Simulation summary

Crystal & Space group & Theory & Minimum interatomic distance [Å] \\
\hline
Ba₂ThCu₂Se₅ & C2/m & DFT-HSE06 & 2.457 \\